According to PBE, hexagonal VReIr6 (P-6m2) has a unit-cell edge length a of 5.494 Å, a lattice constant c of 4.377 Å, a crystal density of 20.18 g cm⁻³, a ⟨d_NN⟩ of 2.698 Å, a minimum first-shell coordination distance d_min of V of 2.699 Å and a longest V–X distance (X = first-shell neighbor) of 2.747 Å.
According to PET-OMAD-S (machine-learned potential), hexagonal HfZr2N3 (P-6m2) has a C44 of 139.3 GPa, a Poisson's ratio (Hill) of 0.238, an isotropic aggregate V_P of 6.678 km s⁻¹, a S-wave velocity of the polycrystalline material of 3.918 km s⁻¹ and a Debye temperature from elastic constants of 571.2 K.